According to r²SCAN, substitutional Mn (Ni site) at the (011) twin boundary of NiSi in the MnP structure (1.51 solute atoms/nm²) has a shortest Mn-Si distance of 2.22 Å, a shortest Mn-Ni distance of 2.65 Å, a Bader charge of the Mn solute of 0.03 e and an expansion normal to the boundary, relative to the clean one of -0.01 Å.